With r2SCAN, we obtain for a random alloy of ZnSe0.964O0.036 (F-43m) a volume per atom of 22.2 Å³/atom.